Calculated properties

crystal	symmetry	case	method	remark	work function [eV]
Ag-In compound AgIn	-	(100)-oriented film, about 13 Å thick (on the ordered crystal's own axes), with Sn for the outermost In	HSE12s	-	4.07
orthorhombic iron aluminum boride (Fe3Al2B2)	Cmmm	(100) surface, 5.8 Å film	DFT-PBEsol	doubtful: the cells may differ in a second way, such as a distortion that only some of them made, so their differences needn't come from the stated change	4.35
PdNi3GeSi	P3m1	(11-20) surface, 7.9 Å film	HSEsol	-	5.11
Cr-Pd compound Cr3Pd2	-	(110)-oriented film, about 8 Å thick	DFT-r2SCAN	-	4.84
(10-10) hexagonal La-Pd-Hg compound LaPdHg surface	P-62m	6.7 Å film	DFT-PBEsol	-	3.05
trigonal tin telluride (SnTe2)	P-3m1	(0001) surface, 22.8 Å film	HISS	-	5.27
tetragonal scandium rhodium silicide (ScRh2Si2)	I4/mmm	(100) surface, 3.9 Å film	r²SCAN+rVV10	-	4.71
La-Pd-Zn compound La3PdZn	-	(110)-oriented film, about 10 Å thick (on the ordered crystal's own axes), with Nd for the outermost La	DFT-PBEsol	-	2.93
(110) orthorhombic Ca-Ni-Ga compound CaNiGa2 surface	Cmcm	7.4 Å film	DFT-HSE06	-	3.97
magnesium iridium antimonide (Mg2Ir3Sb)	-	(10-10)-oriented film, about 8 Å thick (on the ordered crystal's own axes), with Zn for the outermost Mg	DFT-HSE06	-	4.85
(311) cubic Ca-Tl compound CaTl3 surface	Pm-3m	7.2 Å film	DFT-PBEsol	-	3.37
tetragonal lanthanum ruthenium telluride (La5RuTe4)	I4/m	(001) surface, 6.4 Å film	DFT-PBEsol	-	3.21
cubic cobalt platinum silicide (CoPtSi)	F-43m	(110) surface, 9.6 Å film	MS-B86bl	-	4.79
(10-10) hexagonal Sc-Rh-Pd-Ga compound Sc3Rh2PdGa3 surface	P-62m	6.2 Å film	vdW-DF2	-	3.95
Zr2TaSi2	P4/mbm	(100) surface, 13.7 Å film	TM	-	3.77
YRe4Si2	P42/mnm	(001) surface, 4.1 Å film	SG4	-	4.27